Mo(C6H6)2/Si(100)-(2×1)-Cl (one Cl bonded to each dimer atom), molecularly adsorbed at 0.85 per nm² / r²SCAN+rVV10 (remark: the gap nearly closes, so it's sensitive to the cell and method) / adsorbate net charge from Bader analysis 0.43 e / adsorbate-induced shift of the vacuum level -1.81 eV / modulus of the adsorbate's Hirshfeld-projected spin magnetic moment 0.41 Bohr magnetons
single O-for-Si substitution 3.1 Å beneath the terminating Ni layer of δ-Ni2Si(100), b < a < c setting, O relaxes off-site / r²SCAN+rVV10 on rescaled rev-vdW-DF2 geometries (remark: the same calculation in rev-vdW-DF2 missed its lab check on pure metals) / seg. energy (ref. like site at depth 3.5 Å, negative favors this site) -0.04 eV